Calculated properties

Compound  Space group  Method  λ at the reflectance dip [nm]  R at the reflectance dip [%]
LaAu5In  I-4m2, tetragonal  r²SCAN  740  57
CuAl2S4  I-42m, tetragonal  r²SCAN  610  8
Nb2BN  Cmcm, orthorhombic  r²SCAN  490  45
Sc2AsSe  P63/mmc  r²SCAN  440  30
MgIr2O6  P42/mnm  r²SCAN  600  20
Y3CuGa3Sn2  P-62m  r²SCAN  660  53
Sc2CuGa3  Fmmm  r²SCAN  480  42
D03 YMg3  Fm-3m  r²SCAN  460  49
Sr3CaMg8  R3m  r²SCAN  440  49
BaAg2ScSe4  I222, orthorhombic  r2SCAN+rVV10  610  15
CaYPd6  P-6m2, hexagonal  r²SCAN  650  44
HfNi4Au  F-43m, cubic  r²SCAN  420  40
NiAuIn2  Imm2  r²SCAN  420  52
BaN4  P-1  r²SCAN  410  23
Ba2GeSbAs  P2_1/m, monoclinic  r2SCAN+rVV10  620  32
ScHfAg  Cmcm, orthorhombic  r²SCAN  510  50